DFT results

Crystal	Space group	Case	Theory	Volume [A^3/atom]
MgVCrO4	No. 88	substitutionally disordered alloy	r2SCAN+U	10.5